DFT results

| Crystal | Case | Theory | Remark | Result |
|---|---|---|---|---|
| Mo(110)-(2×1)-O (0.5 ML, threefold hollow sites) | reaction MoO2Cl2 → MoO2Cl* + Cl* at a full inhibitor layer of (dimethylamino)trimethylsilane (bound by SiMe3(NMe2) → SiC3H9* + C2H6N*; 1.1 per nm²), less one molecule per cell,, 1.82 nm² cell, gas at 10 Pa | transition-state theory on optB88-vdW//r2SCAN+rVV10 | not checked against measurements; an unconfirmed saddle; the product can fall back, so it assumes a further step that takes 1 s; with estimated vibrations | common logarithm of the net per-site reaction rate in s⁻¹ at 250 °C, competition from other reactions ignored -2.5; common logarithm of the net per-site reaction rate in s⁻¹ at 400 °C, competition from other reactions ignored -2.1; common logarithm of the net per-site reaction rate in s⁻¹ at 550 °C, competition from other reactions ignored -2.0 |
| amorphous Si3N4 with 4.3 NH2 and 4.3 NH per nm² | reaction [C2H5S2]* + Ru(tmm)(CO)3 → [C2H5S2]Ru(tmm)(CO)2* + CO (Ru(tmm)(CO)3 = tricarbonyl(trimethylenemethane)ruthenium) at a full inhibitor layer of 1,2-ethanedithiol (bound by ethanedithiol + NH2* → C2H5S2* + NH3; 3.4 per nm²), 1.16 nm² cell | r2SCAN+rVV10 | an unconfirmed saddle; one patch of a glass that a learned potential made; the reference layer relaxed to a lower form; the slab has a lower form | QTAIM charge of the reacting S atom at the transition state 0.01 e; QTAIM charge of the reacting Ru atom at the transition state 0.84 e; QTAIM charge of the reacting C atom at the transition state 1.12 e |